Within HSE06 ΔSCF, an N atom (bonded to 2 Si at 1.72 Å and 1 Ga at 1.90 Å; 2.8 Å from the defect's centre; 1.2 Å into the amorphous Si3N4 from the interface at the Ga face (0001) of GaN) at an N dangling bond (backed by two Si and one Ga) (charge 0; spin moment 1 μB; 1.3 Å into the amorphous Si3N4 from the interface at the Ga face (0001) of GaN) in a stack of Si3N4 on the polar faces of GaN (remark: atoms' shifts narrowly missed their lab check; one small model of the interface; the mean of any spin-split line; the carrier is trapped on other atoms nearby) is found to have a core-level N 1s binding-energy shift (relative to the same atom without the defect) of -0.01 eV.

An N atom (in C2H6N; bonded to 2 C, and to 2 W of the surface) of the adsorbed product of the step Ta(NMe2)5 → Ta(NMe2)4* + NMe2* on bare W(110) surface (θ = 0.88 nm⁻²) was studied in RPBE ΔSCF on r2SCAN+rVV10 geometries (remark: not checked against measurements; the product may have lower forms), where its core-level N 1s binding-energy shift (relative to N bonded to 2 C and Ta in gaseous Ta(NMe2)5, a mean over 5 such atoms, after adding the adsorbate-free surface's work function) equals 0.66 eV.

An N atom (in C10H29N5Ta; bonded to 2 C and Ta; N-C 1.45 to 1.46 Å, N-Ta 1.99 Å) of reacted Ta(NMe2)5 (split into C8H23N4Ta (on N and Si), H (on N) and C2H6N (on Si)) on bare β-Si3N4(0001) (coverage 0.67 per nm²) was studied in HSE06 ΔSCF on r2SCAN+rVV10 geometries (remark: not checked against measurements; the surface is metastable, as it has a lower form; other products may be lower), where its core-level N 1s binding-energy shift (relative to N bonded to 2 C and Ta in gaseous Ta(NMe2)5, a mean over 5 such atoms) equals 1.55 eV.

Within r2SCAN ΔSCF, the indium-scandium pair (In_Ga–Sc_Ga) in hexagonal GaN (charge 0, atom: N with 2 Ga at 1.92 Å, 1 Sc at 2.05 Å and 1 In at 2.10 Å, 2.1 Å from the defect) (remark: such values missed their lab check) is found to have a core-level N 1s binding-energy shift (relative to the perfect crystal) of -0.48 eV, an initial-state part of the N 1s shift (relative to the perfect crystal) of -0.46 eV and a final-state (screening) part of the N 1s shift (relative to the perfect crystal) of -0.02 eV.